Simulation summary

r2SCAN molecular dynamics run on Al2O3, lattice O atom given an initial recoil energy, α-Al2O3 structure type, 4 coordinating Al atoms, supercell of 190 atoms at 0 K, launched along [1 -0.64 -0.36 -0.5] with 32.6 eV of kinetic energy, 54° from the vector to a coordinating atom, O atom 2.6 Å ahead lying 0.7 Å off the recoil line, individual trajectory finished: E_kin of the PKA at 2.84 fs = 30.24 eV, E_kin of the PKA at 3.98 fs = 28.21 eV, E_kin of the PKA at 5.75 fs = 24.42 eV, E_kin of the PKA at 8.28 fs = 19.08 eV, E_kin of the PKA at 12.66 fs = 13.33 eV, E_kin of the PKA at 18.85 fs = 9.51 eV
HSE06-D3(BJ)//r2SCAN+rVV10 run on α-cristobalite SiO2(101) with 4.9 single silanols per nm², reaction O-BCl2* + H2O → O-BCl(OH)* + HCl (co-reactant's ligand exchange; following O-H* + BCl3 → O-BCl2* + HCl; the grafted B is bonded to one O of the surface), 1.63 nm² cell (remark: r2SCAN+rVV10 missed its lab check on barriers) finished: activation energy from the adsorbed state = 0.48 eV, relative energy of the transition state (zero = separated reactants) = -0.46 eV, backward barrier from the adsorbed products = 0.43 eV, overall kinetic barrier for reaction and desorption (largest cumulative climb between any state and a later one) = 0.49 eV
scalar-relativistic PBE0 run on an isolated pair of neutral He and Zr atoms, lowest electronic state found, spin-unrestricted (remark: unlike r2SCAN's) finished: Nα − Nβ at R = 0.2 Å = 4, Nα − Nβ at R = 0.6 Å = 2, Nα − Nβ at R = 1.1 Å = 2, Nα − Nβ at R = 1.2 Å = 2, Nα − Nβ at R = 1.3 Å = 2
r2SCAN+rVV10//rev-vdW-DF2 run on Al2Pt (210) (Fm-3m, #225), outer planes as cut: Pt/Al2/Pt/Al2 at depths of 0.0/0.7/1.3/2.0 Å (remark: not checked against measurements) finished: E_vac − EF = 4.39 eV